formula; system; functional; remark; shortest Cu_ads–Cu_surf distance [Å]; shortest Cu–Al bond length between adsorbate and surface [Å]; shortest N–Al bond length between adsorbate and surface [Å]; maximum C–C bond distance in the adsorbate [Å]; r(Cu–N) within the adsorbate [Å]; d_max(C-N) within the adsorbate [Å]
Cu(iPr-amd) adsorbed on Al-terminated θ-CuAl2(001) precovered with 5.5 C2H5 per nm²; 1.83 nm² cell, iPr-amd: N,N'-diisopropylacetamidinate; rev-vdW-DF2; "the surface itself rearranges; the layer rearranges into a higher form than its reference, and a lower one may exist; an adsorbed state may be short-lived"; 2.37; 2.51; 1.95; 1.55; 1.96; 1.50